Calculations on Y2FeBr2 (P21/m, No. 11) with r2SCAN+rVV10 yield a net magnetic moment μ of 0.00 μB/atom.
Calculations on dysprosium oxytelluride (P-3m1, No. 164) with GGA-PBE (remark: 4f moments left out) yield a net magnetic moment μ of 0.00 μB/atom.
Calculations on La3As4 (I-43d, No. 220) with GGA-PBEsol yield a net magnetic moment μ of 0.00 μB/atom.
With r²SCAN, we obtain for YCoGa4 (Pmma, No. 51) a net magnetic moment μ of 0.00 μB/atom.